the gas-phase dissociation BOF⁻ → BF + O⁻ by ωB97M-V//ωB97X-D3(BJ) (remark: not checked against measurements; the ion is at best metastable) → dissociation energy at 0 K 5.79 eV
gas-phase dissociation Ir(C5Me5)(C2H4)2⁺ → Ir(C5Me5)(C2H4)⁺ + C2H4 by ωB97M-V//ωB97X-D3(BJ) (remark: not checked against measurements) → dissociation energy at 0 K 1.77 eV
the gas-phase dissociation BMe3(AsH3)⁺ → BMe2(AsH3) + CH3⁺ by ωB97M-V//ωB97X-D3(BJ) (remark: not checked against measurements) → dissociation energy at 0 K 4.81 eV
I atom loss from gas-phase SiHBr$_{2}$I⁻ to give SiHBr$_{2}$⁻ by ωB97M-V//ωB97X-D3(BJ) (remark: not checked against measurements) → dissociation energy at 0 K 1.55 eV